H-adsorbed Al(100) (θ = 6.3 H/nm², initially adsorbate-free surface), reaction H(g) → H(surface), 1.27 nm^2 surface supercell; RPBE//r2SCAN+rVV10 (remark: r2SCAN+rVV10 missed its lab check); average reaction energy from zero to this coverage -2.14 eV
rearranged OH-bearing amorphous Al2O3 surface at an adsorbed HF coverage of 7.2 nm⁻², reaction HF(g) → HF(surface, split or whole), 1.11 nm^2 surface supercell; r2SCAN+rVV10 (remark: not checked against measurements; a rebuilt layer, which a real surface needn't reach; one patch of a glass that a learned potential made); average reaction energy from zero to this coverage -1.37 eV; mean differential reaction energy over the coverage step from 5.4 per nm² to this coverage -1.07 eV
rearranged form of bare C54-TiSi2(001), after adsorbing 11.5 H per nm², reaction 1/2 H2(g) → H(surface), 1.57 nm^2 surface supercell; rev-vdW-DF2//r2SCAN+rVV10 (remark: not checked against measurements; a rebuilt layer, which a real surface needn't reach); average reaction energy from zero to this coverage -0.16 eV; mean differential reaction energy over the coverage step from 7.7 per nm² to this coverage -0.12 eV
rearranged F-containing amorphous HfO2 after adsorption of 1.7 HF/nm², reaction HF(g) → HF(surface, split or whole), 1.20 nm^2 surface supercell; r2SCAN+rVV10 (remark: not checked against measurements; a rebuilt layer, which a real surface needn't reach; one patch of a glass that a learned potential made); average reaction energy from zero to this coverage -1.41 eV; mean differential reaction energy over the coverage step from 0.8 per nm² to this coverage -1.39 eV
Cl-adsorbed Pt(110) (θ = 4.6 Cl/nm², initially adsorbate-free surface), reaction HCl(g) → Cl(surface) + 1/2 H2(g), 0.87 nm^2 surface supercell; RPBE//r2SCAN+rVV10 (remark: r2SCAN+rVV10 missed its lab check; its electronic state is in doubt; r2SCAN+rVV10's magnetism here may be an artefact); average reaction energy from zero to this coverage -0.66 eV
initially bare InP(110), after adsorbing 2.0 HF per nm², reaction HF(g) → HF(surface, split or whole), 1.47 nm² cell; rev-vdW-DF2//r2SCAN+rVV10 (remark: r2SCAN+rVV10 missed its lab check on metals; a rebuilt layer, which a real surface needn't reach); average reaction energy from zero to this coverage -0.97 eV; mean differential reaction energy over the coverage step from 0.7 per nm² to this coverage -1.05 eV
pristine m-ZrO2(-111) after substitution of S for 3.0 O/nm², reaction O(surface) + H2S(g) → S(surface) + H2O(g), 1.33 nm^2 surface supercell; rev-vdW-DF2//r2SCAN+rVV10 (remark: not checked against measurements); average reaction energy from zero to this coverage -0.08 eV; mean differential reaction energy over the coverage step from 1.5 per nm² to this coverage 0.13 eV
β-Si3N4(0001) terminated with 6.0 NH2 and 6.0 NH per nm², at an adsorbed HCl coverage of 1.3 per nm², reaction HCl(g) → HCl(surface, split or whole), 1.50 nm^2 surface supercell; r2SCAN+rVV10 (remark: not checked against measurements); average reaction energy from zero to this coverage -1.15 eV; mean differential reaction energy over the coverage step from 0.7 per nm² to this coverage -1.23 eV
F-adsorbed Ru(0001) (θ = 4.0 F/nm², initially adsorbate-free surface), reaction 1/2 F2(g) → F(surface), 0.76 nm^2 surface supercell; RPBE//r2SCAN+rVV10 (remark: r2SCAN+rVV10 missed its lab check); average reaction energy from zero to this coverage -2.74 eV; mean differential reaction energy over the coverage step from 1.3 per nm² to this coverage -2.73 eV
NiAl(110) + 8.7 H/nm² (adsorbed on the bare surface), reaction 1/2 H2(g) → H(surface), 0.92 nm^2 surface supercell; r2SCAN+rVV10 (remark: this method missed its lab check); average reaction energy from zero to this coverage -0.37 eV; mean differential reaction energy over the coverage step from 4.3 per nm² to this coverage -0.29 eV
Br-adsorbed Mo(110) (θ = 3.6 Br/nm², initially adsorbate-free surface), reaction 1/2 Br2(g) → Br(surface), 0.84 nm^2 surface supercell; rev-vdW-DF2//r2SCAN+rVV10 (remark: r2SCAN+rVV10 missed its lab check); average reaction energy from zero to this coverage -2.84 eV; mean differential reaction energy over the coverage step from 1.2 per nm² to this coverage -2.85 eV
initially clean rutile SnO2(110) with 3.1 O atoms per nm² each replaced by 2 Cl atoms, reaction O(surface) + 2 HCl(g) → 2 Cl(surface) + H2O(g), 1.29 nm^2 surface supercell; RPBE//r2SCAN+rVV10 (remark: not checked against measurements; sensitive to the slab's thickness); average reaction energy from zero to this coverage -1.11 eV; mean differential reaction energy over the coverage step from 2.3 per nm² to this coverage -0.51 eV
initially bare anatase TiO2(101), after adsorbing 1.7 HF per nm², reaction HF(g) → HF(surface, split or whole), 1.16 nm² cell; r2SCAN+rVV10 (remark: not checked against measurements); average reaction energy from zero to this coverage -1.35 eV; mean differential reaction energy over the coverage step from 0.9 per nm² to this coverage -1.47 eV
α-quartz SiO2(0001) with 9.7 geminal silanols per nm², after replacing 6.3 OH per nm² by F, reaction OH(surface) + HF(g) → F(surface) + H2O(g), 1.44 nm^2 surface supercell; RPBE//r2SCAN+rVV10 (remark: not checked against measurements); average reaction energy from zero to this coverage -0.30 eV; mean differential reaction energy over the coverage step from 3.5 per nm² to this coverage -0.32 eV
initially bare Cu(110), after adsorbing 1.4 I per nm², reaction I(g) → I(surface), 0.72 nm² cell; RPBE//r2SCAN+rVV10 (remark: r2SCAN+rVV10 missed its lab check); average reaction energy from zero to this coverage -2.37 eV
initially unpassivated, dimerized silicon (100) in the buckled p(2×2) structure, after adsorbing 10.2 bromine atoms per nm², reaction HBr(g) → Br(surface) + 1/2 H2(g), 1.18 nm^2 surface supercell; rev-vdW-DF2//r2SCAN+rVV10 (remark: r2SCAN+rVV10 missed its lab check on metals; a rebuilt layer, which a real surface needn't reach); average reaction energy from zero to this coverage -1.30 eV